trigonal Ga3AlTeSe3 in P3m1, #156, (0001) biaxial strain, ε = +1% by CHGNet 0.3.0+D3(BJ) (machine-learned potential) -> strain energy per atom 1.458 meV per atom, mean in-plane normal stress in the tension-positive convention 0.822 GPa
orthorhombic Ba2HgSbBi in Cmc21, #36, (001) biaxial strain, ε = -1.5% by GGA-PBEsol -> strain energy per atom 2.967 meV per atom, mean in-plane normal stress in the tension-positive convention -0.834 GPa
hexagonal TiSiC2 in P63mc, #186, [0001], [11-20] shear strain component = +2.4% by GGA-PBEsol -> strain energy per atom 1.109 meV per atom, tangential stress 1.276 GPa
kyanite (Al2SiO5) in P-1, +1.5% uniaxial strain along [010] by PET-OMat-S (machine-learned potential) -> strain energy per atom 1.969 meV per atom, uniaxial stress (tension positive) 4.392 GPa
trigonal Li2TeCl6 in P-31m, #162, ε = +4.5% along [1-100], all other strain components zero by r2SCAN+D3(BJ) -> strain energy per atom 5.804 meV per atom, uniaxial stress (tension positive) 1.764 GPa
beta-cristobalite silicon(IV) oxide in I-42d, #122, [100], [001] shear strain component = +2.25% by r²SCAN -> strain energy per atom 0.730 meV per atom, tangential stress 0.569 GPa
monoclinic Sr3MoO6 in P21/c, #14, (100) biaxial strain, ε = +1% by CHGNet 0.3.0 (machine-learned potential) -> strain energy per atom 1.118 meV per atom, mean in-plane normal stress in the tension-positive convention 1.192 GPa
cubic MnCo2Pb in Fm-3m, #225, -0.75% strain applied along the [001] axis by SevenNet-0 (machine-learned potential) -> strain energy per atom 0.136 meV per atom, uniaxial stress (tension positive) -0.415 GPa
trigonal W2C (tungsten hemicarbide) in P-31m, #162, (11-20) biaxial strain, ε∥ = +2%, ε⊥ = 0 by MACE-MPA-0 (machine-learned potential) -> strain energy per atom 25.43 meV per atom, mean in-plane normal stress in the tension-positive convention 15.21 GPa
zinc gallium oxide spinel, (001) biaxial strain, ε = +1.5% by GGA-PBEsol -> strain energy per atom 3.050 meV per atom, mean in-plane normal stress in the tension-positive convention 3.256 GPa
RbKH2I4 in I422, +3% uniaxial strain along [100] by r²SCAN -> strain energy per atom 1.389 meV per atom, uniaxial stress (tension positive) 0.414 GPa
MgFePd6 in P4/mmm, -2% biaxial strain in the (001) plane by PET-OMat-S (machine-learned potential) -> strain energy per atom 5.306 meV per atom, mean in-plane normal stress in the tension-positive convention -2.949 GPa
orthorhombic WO3 (tungstia) in Pbcn, #60, +2.4% strain applied along the [001] axis by PET-OMat-S (machine-learned potential) (remark: doubtful) -> strain energy per atom 5.854 meV per atom, uniaxial stress (tension positive) 4.606 GPa
cubic TaMoNiAl in F-43m, #216, ε = +1.5% along [001], all other strain components zero by EAM (force field) -> strain energy per atom 1.471 meV per atom, uniaxial stress (tension positive) 1.994 GPa
pseudobrookite-type Sc2TiO5, (001) biaxial strain, ε = +0.8% by MACE-MPA-0 (machine-learned potential) -> strain energy per atom 1.634 meV per atom, mean in-plane normal stress in the tension-positive convention 2.516 GPa
MnFe2Pt2Ni5 in P4/mmm, +1% uniaxial strain along [100], other dimensions held by CHGNet 0.3.0 (machine-learned potential) -> strain energy per atom 0.796 meV per atom, uniaxial stress (tension positive) 2.064 GPa